First-principles data

amorphous InGaZnO4, O atom (bonded to 1 In, 1 Ga and 2 Zn; 3.38 Å from the defect) at an O vacancy (charge 0; the missing O was bonded to 2 Ga and 1 Zn; nearest metals In at 2.1 Å, Zn at 2.1 Å, Ga at 2.2 Å, Ga at 2.9 Å and In at 3.2 Å) | r2SCAN (remark: such values missed their lab check; a learned potential made the glass) | nuclear quadrupole coupling constant C_Q of ¹⁷O -2.39 MHz | asymmetry parameter η of the electric field gradient tensor 0.24